DFT results

monoclinic K₃ScZr₂S₆ (potassium scandium zirconium sulfide) (C2/m, #12) was studied in r²SCAN, where its scandium 3d density of states at the Fermi energy per eV per scandium atom equals 0.73, its zirconium 4d density of states at the Fermi energy per eV per zirconium atom equals 1.54 and its sulfur 3p density of states at the Fermi energy per eV per sulfur atom equals 0.099.

tetragonal Co₃PdPt₁₂ intermetallic (P4/mmm, #123) was studied in r²SCAN, where its cobalt 3d density of states at the Fermi energy per eV per cobalt atom equals 0.54, its palladium 4d density of states at the Fermi energy per eV per palladium atom equals 0.71 and its platinum 5d density of states at the Fermi energy per eV per platinum atom equals 0.86.

Within r²SCAN, TiRh3Ge2 (P63/mmc) is found to have a titanium 3d density of states at the Fermi energy per eV per titanium atom of 1.04, a rhodium 4d density of states at the Fermi energy per eV per rhodium atom of 0.24, a germanium 4s density of states at the Fermi energy per eV per germanium atom of 0.021 and a germanium 4p density of states at the Fermi energy per eV per germanium atom of 0.15.

Within r²SCAN, tetragonal TiNbSn₄ intermetallic (I4/mcm, #140) is found to have a titanium 3d density of states at the Fermi energy per eV per titanium atom of 1.07, a niobium 4d density of states at the Fermi energy per eV per niobium atom of 1.04, a tin 5s density of states at the Fermi energy per eV per tin atom of 0.039 and a tin 5p density of states at the Fermi energy per eV per tin atom of 0.37.

tetragonal Ca₂YZn₃ intermetallic (P4/mmm, #123) was studied in r²SCAN, where its calcium 3d density of states at the Fermi energy per eV per calcium atom equals 0.54, its yttrium 4d density of states at the Fermi energy per eV per yttrium atom equals 1.04 and its zinc 3d density of states at the Fermi energy per eV per zinc atom equals 0.008.

Ag2Au6Zn (P42/mnm) was studied in r²SCAN, where its silver 4d density of states at the Fermi energy per eV per silver atom equals 0.053, its gold 5d density of states at the Fermi energy per eV per gold atom equals 0.081 and its zinc 3d density of states at the Fermi energy per eV per zinc atom equals 0.004.

monoclinic MgHfZn₁₁ intermetallic (C2/m, #12) was studied in r²SCAN, where its hafnium 5d density of states at the Fermi energy per eV per hafnium atom equals 1.01 and its zinc 3d density of states at the Fermi energy per eV per zinc atom equals 0.006.

orthorhombic Sr₂Au₃Ge (strontium gold germanide) (Pmm2, #25) was studied in r²SCAN, where its strontium 4d density of states at the Fermi energy per eV per strontium atom equals 0.30, its gold 5d density of states at the Fermi energy per eV per gold atom equals 0.057, its germanium 4s density of states at the Fermi energy per eV per germanium atom equals 0.039 and its germanium 4p density of states at the Fermi energy per eV per germanium atom equals 0.60.

Within r²SCAN, orthorhombic TaMnSi₂ (tantalum manganese silicide) (Immm, #71) is found to have a tantalum 5d density of states at the Fermi energy per eV per tantalum atom of 0.49, a manganese 3d density of states at the Fermi energy per eV per manganese atom of 0.66 and a silicon 3p density of states at the Fermi energy per eV per silicon atom of 0.095.

Within r²SCAN, tetragonal La₂Rh₄AlSi₃ (lanthanum rhodium aluminum silicide) (P4̄m2, #115) is found to have a lanthanum 5d density of states at the Fermi energy per eV per lanthanum atom of 0.93, a lanthanum 4f density of states at the Fermi energy per eV per lanthanum atom of 0.10, a rhodium 4d density of states at the Fermi energy per eV per rhodium atom of 0.52, an aluminum 3p density of states at the Fermi energy per eV per aluminum atom of 0.65 and a silicon 3p density of states at the Fermi energy per eV per silicon atom of 0.53.

Within r²SCAN, rhombohedral Pd₃PtCu₃ intermetallic (R3̄, #148) is found to have a palladium 4d density of states at the Fermi energy per eV per palladium atom of 1.05, a platinum 5d density of states at the Fermi energy per eV per platinum atom of 1.18 and a copper 3d density of states at the Fermi energy per eV per copper atom of 0.31.

monoclinic In₄AlS₆ (indium aluminum sulfide) (Cc, #9) was studied in r²SCAN+rVV10, where its indium 5s density of states at the Fermi energy per eV per indium atom equals 0.18, its indium 5p density of states at the Fermi energy per eV per indium atom equals 0.056, its aluminum 3p density of states at the Fermi energy per eV per aluminum atom equals 0.017 and its sulfur 3p density of states at the Fermi energy per eV per sulfur atom equals 0.087.

tetragonal Li₂Sc₂PdPtAl₂ (P4̄m2, #115) was studied in r²SCAN, where its scandium 3d density of states at the Fermi energy per eV per scandium atom equals 1.40, its palladium 4d density of states at the Fermi energy per eV per palladium atom equals 0.24, its platinum 5d density of states at the Fermi energy per eV per platinum atom equals 0.29 and its aluminum 3p density of states at the Fermi energy per eV per aluminum atom equals 0.94.

Within r²SCAN+U, rhombohedral Ba₇Fe₅Ge₂O₂₀ (R3̄m, #166) is found to have a barium 5d density of states at the Fermi energy per eV per barium atom of 0.004, an iron 3d density of states at the Fermi energy per eV per iron atom of 0.094, a germanium 4s density of states at the Fermi energy per eV per germanium atom of 0.001, a germanium 4p density of states at the Fermi energy per eV per germanium atom of 0.002 and an oxygen 2p density of states at the Fermi energy per eV per oxygen atom of 0.077.

monoclinic Sc₆P₅ (scandium phosphide) (C2/m, #12) was studied in r²SCAN, where its scandium 3d density of states at the Fermi energy per eV per scandium atom equals 0.40 and its phosphorus 3p density of states at the Fermi energy per eV per phosphorus atom equals 0.038.

Within r²SCAN, orthorhombic Zr₂FeSi (zirconium iron silicide) (Amm2, #38) is found to have a zirconium 4d density of states at the Fermi energy per eV per zirconium atom of 0.54, an iron 3d density of states at the Fermi energy per eV per iron atom of 0.66 and a silicon 3p density of states at the Fermi energy per eV per silicon atom of 0.24.

hexagonal YScZn₂Sn₂ intermetallic (P6₃/mmc, #194) was studied in r²SCAN, where its yttrium 4d density of states at the Fermi energy per eV per yttrium atom equals 0.26, its scandium 3d density of states at the Fermi energy per eV per scandium atom equals 0.47, its zinc 3d density of states at the Fermi energy per eV per zinc atom equals 0.005, its tin 5s density of states at the Fermi energy per eV per tin atom equals 0.007 and its tin 5p density of states at the Fermi energy per eV per tin atom equals 0.074.

Within r²SCAN, LaPt5 (P6/mmm) is found to have a lanthanum 5d density of states at the Fermi energy per eV per lanthanum atom of 0.21, a lanthanum 4f density of states at the Fermi energy per eV per lanthanum atom of 0.053 and a platinum 5d density of states at the Fermi energy per eV per platinum atom of 0.62.

Within r²SCAN, monoclinic ordered Pt₂Sn₀.₅Ge₀.₅ (C2/c, #15) is found to have a platinum 5d density of states at the Fermi energy per eV per platinum atom of 0.12, a tin 5s density of states at the Fermi energy per eV per tin atom of 0.042, a tin 5p density of states at the Fermi energy per eV per tin atom of 0.20, a germanium 4s density of states at the Fermi energy per eV per germanium atom of 0.029 and a germanium 4p density of states at the Fermi energy per eV per germanium atom of 0.18.

Within r²SCAN, monoclinic Y₂AuSn₂ intermetallic (C2/m, #12) is found to have an yttrium 4d density of states at the Fermi energy per eV per yttrium atom of 1.02, a gold 5d density of states at the Fermi energy per eV per gold atom of 0.11, a tin 5s density of states at the Fermi energy per eV per tin atom of 0.026 and a tin 5p density of states at the Fermi energy per eV per tin atom of 0.32.

Within r²SCAN, tetragonal Nb₅WMn₄ intermetallic (P4/mmm, #123) is found to have a niobium 4d density of states at the Fermi energy per eV per niobium atom of 0.27, a tungsten 5d density of states at the Fermi energy per eV per tungsten atom of 1.23 and a manganese 3d density of states at the Fermi energy per eV per manganese atom of 0.52.

monoclinic ordered Zr₀.₅Ti₀.₅Au₃ (C2/m, #12) was studied in r²SCAN, where its zirconium 4d density of states at the Fermi energy per eV per zirconium atom equals 0.99, its titanium 3d density of states at the Fermi energy per eV per titanium atom equals 1.37 and its gold 5d density of states at the Fermi energy per eV per gold atom equals 0.084.

Within r²SCAN, orthorhombic Zr₃Ir₂CuGa₂Al (Amm2, #38) is found to have a zirconium 4d density of states at the Fermi energy per eV per zirconium atom of 0.23, an iridium 5d density of states at the Fermi energy per eV per iridium atom of 0.28, a copper 3d density of states at the Fermi energy per eV per copper atom of 0.048, a gallium 4s density of states at the Fermi energy per eV per gallium atom of 0.030, a gallium 4p density of states at the Fermi energy per eV per gallium atom of 0.11 and an aluminum 3p density of states at the Fermi energy per eV per aluminum atom of 0.094.

CaPt4Ga2Al (R-3m) was studied in r²SCAN, where its calcium 3d density of states at the Fermi energy per eV per calcium atom equals 0.41, its platinum 5d density of states at the Fermi energy per eV per platinum atom equals 0.21, its gallium 4s density of states at the Fermi energy per eV per gallium atom equals 0.056, its gallium 4p density of states at the Fermi energy per eV per gallium atom equals 0.31 and its aluminum 3p density of states at the Fermi energy per eV per aluminum atom equals 0.21.